Simulation summary

a-In–Ga–Zn–O with cation ratio In:Ga:Zn = 3:1:2, Ga atom (bonded to 4 O at 1.81 to 1.94 Å), melt-quench model no. 6, without defects | r²SCAN with semicore states (remark: such values missed their lab check; a learned potential made the glass) | quadrupole coupling C_Q of ⁷¹Ga 18.3 MHz